With r²SCAN, we obtain for Pt$_{3}$Au$_{2}$ (P$\bar{3}$m1) a softest optical mode frequency at q = 0 (negative if unstable) of 22.35 cm⁻¹.